Si(100)-(2×1), with one H on each dimer atom, then modified (H replaced by F: 1.7 per nm²), recoil ejection of SiF from the surface, kick along the outward normal to the group SiF as a whole, which has 3 Si-Si bonds to the surface and whose Si lies 1.51 Å below the highest atom, 1.18 nm² cell at 0 K, one trajectory after a recoil of 8.683 eV by r²SCAN molecular dynamics => net spin moment inside the atomic spheres of the SiF at 101.8 fs 0.00 μ_B, net spin moment inside the atomic spheres of the SiF at 128.8 fs 0.23 μ_B